We ran optB88-vdW//rev-vdW-DF2 on the reaction CH3CH* → CH3* + CH* on Mo/Si-terminated tetragonal MoSi2(110) (remark: not checked against measurements) and found that its ΔE_rxn (species adsorbed separately) is -0.49 eV.
When the etch step (*N)2(*NH)SiF + HF(g) + HF(g) → (*N)(*NH)SiF2 + *NH + HF(g) (HF breaking the Si-N back bond (to *N), with a second HF as the proton's relay) on β-Si3N4(0001) at surface densities of 6.0 F nm⁻² and 6.0 NH nm⁻² (1.50 nm² surface cell) is calculated with rev-vdW-DF2//r2SCAN+rVV10 (remark: r2SCAN+rVV10 missed its lab check on barriers; the saddle may be that of another motion), the activation energy from the adsorbed state is 0.86 eV, the barrier height relative to the separated reactants is 0.20 eV and the largest forward energy span between any two states of the reaction profile, including desorption is 0.89 eV.
We ran r2SCAN with a full core hole on an O atom (neighbours Ga at 1.83 Å (which has 4 O), Ga at 1.93 Å (5 O), Ga at 1.97 Å (4 O); 3.03 Å from the defect) at an O vacancy (charge 0; the missing O was bonded to 3 Ga; nearest metals Ga at 1.4 Å, Ga at 1.7 Å, Ga at 2.3 Å, Ga at 3.3 Å and Ga at 3.4 Å) in amorphous Ga2O3 (1 eV broadening, energy scale calibrated to ZnO's measured peak) (remark: such values missed their lab check; a learned potential made the glass; includes a lasting rearrangement of the glass) and found that its onset energy of the oxygen K-edge NEXAFS spectrum at the 0.25 Mb level is 532.70 eV, its spectral centroid E_c of the oxygen K-edge absorption in the range 528 to 548 eV is 538.78 eV, its oxygen K-edge absorption peak energy (1st of 2 peaks) is 533.9 eV and its energy of the 2nd of 2 maxima in the oxygen K-edge X-ray absorption spectrum is 538.0 eV.
We ran DFT-r2SCAN on polar orthorhombic HfO2 (space group Pca2_1) with 3.12% of the cations replaced by Sr and 6.25% by Nb (stress-free, one Hf29Nb2SrO64 SQS, homogeneous ferroelectric reversal along the tetragonal-mediated path) (remark: not checked against measurements) and found that its ferroelectric switching barrier is 63.9 meV per formula unit, its energy of the switched state referenced to the as-built state, dopants staying on the same sites is -6.3 meV per formula unit and its switched charge density along c divided by two (P_s) is 51.7 μC/cm².
We ran harmonic transition-state theory on optB88-vdW//rev-vdW-DF2 on the step from cyclo[C(CHCH3)CHCHCHCH]* and O* (initial state) to cyclo[C(CHCH2)CHCHCHCH]* and OH* (final state) on the Rh(100) facet (remark: the same calculation in rev-vdW-DF2 missed its lab check on barriers; a lower path, on which other bonds change too, may exist) and found that its log10(k_f/s⁻¹) at 200 °C, per site at unit coverages is 3.0, its log10(k_f/s⁻¹) at 300 °C, per site at unit coverages is 4.6, its log10(k_f/s⁻¹) at 400 °C, per site at unit coverages is 5.8 and its 300 °C reverse rate constant per site at unit coverages, log10(k/s⁻¹) is 2.3.
We ran DFT-HSE06 on gold incorporated on the molybdenum sublattice (Au_Mo) in rhombohedral MoS2 (remark: spin-orbit coupling matters here, and is left out; less sure for a partly filled d or f shell) and found that its (0/−) defect level above the top of the valence band is 0.47 eV and its (0/−) defect level below the bottom of the conduction band is 0.83 eV.
When In on Ga's site next to Li on Ga's site in wurtzite GaN (space group P63mc) (charge -1, spin 1/2, about Cs symmetry, nucleus: N with 2 Ga at 1.88 Å, 1 Li at 1.95 Å and 1 In at 2.08 Å, 3.24 Å from the atom with the most spin) is calculated with r2SCAN on HSE06 geometries, the ¹⁴N NQCC is -1.65 MHz and the local spin population from Voronoi analysis is 0.068 electrons.
We ran HSE06 (partly with r2SCAN force constants) + T-matrix and Boltzmann transport on V_O in argutite (GeO2) (isotropic average, with 1e20 neutral defects per cm³) (remark: the same calculation in r2SCAN missed its lab check; a lower structure may have been missed; this charge state may not be the stable one) and found that its lattice thermal conductivity κ_L at 300 K for a boundary mean free path of 20 nm is 13.0 W m-1 K-1, its lattice thermal conductivity κ_L at 300 K for a boundary mean free path of 100 nm is 20.8 W m-1 K-1 and its lattice thermal conductivity κ_L at 300 K for a boundary mean free path of 1000 nm is 29.4 W m-1 K-1.
We ran HISS on the hydrogen–calcium complex (H_i–Ca_Al) in w-AlN (total magnetization (μB): 0 for q = 0, 1 for q = -1, metastable minimum for q = -1) (remark: one charge is never the lowest (negative U); this method missed its lab check) and found that its (0/−) defect level above the top of the valence band is 6.18 eV and its (0/−) defect level below the bottom of the conduction band is 0.44 eV.
We ran transition-state theory with Eckart tunneling on PBE0-D3(BJ)//ωB97X-D3(BJ) on the gas-phase reaction Al(CH3)2Cl + CH3SH → Al(CH3S)(CH3)Cl + CH4 (remark: the same calculation in ωB97M-V missed its lab check on rates) and found that its log₁₀[k_∞(100 °C)/(cm³ molec⁻¹ s⁻¹)] is -15.3, its log₁₀[k_∞(200 °C)/(cm³ molec⁻¹ s⁻¹)] is -15.1, its log₁₀[k_∞(300 °C)/(cm³ molec⁻¹ s⁻¹)] is -15.0 and its log₁₀[k_∞(400 °C)/(cm³ molec⁻¹ s⁻¹)] is -14.9.
When the reaction Zr-O + NH3 → Zr-NH2 + H-O of one molecule with one Zr-O bond in Zr2Al2O7 (amorphous) (one typical site: 2.02 Å bond, attacked Zr with 7 O neighbors, leaving O with 1 Al and 2 Zr neighbors, angles to the bond 106° and 121°) is calculated with transition-state theory on r2SCAN+rVV10 (remark: not checked against measurements; a learned potential made the glass; other bonds change too; may be several orders of magnitude too high; the search is unsure in glasses with a metal; includes the molecule's move from another atom, where it may react more easily; the attacked bond doesn't fully break; no tunnelling or back reaction), the log10(k/s⁻¹) at 25 °C, with the molecule already next to the bond is 7.9.
When a free-standing 1.27 nm thick (110) film of TiAl (space group P4/mmm) (indices of the four-atom cell, 9 atomic layers, both faces Al-terminated, 300 K, current along [001]) is calculated with DFT-r2SCAN (remark: not checked against measurements; a lower magnetic state may have been missed), the Sharvin conductance per unit width with E_F shifted by -0.2 eV is 9.40 G₀/nm, the Sharvin conductance per unit width with E_F shifted by -0.1 eV is 9.37 G₀/nm, the Sharvin conductance per unit width with E_F shifted by +0.1 eV is 8.62 G₀/nm and the Sharvin conductance per unit width with E_F shifted by +0.2 eV is 9.86 G₀/nm.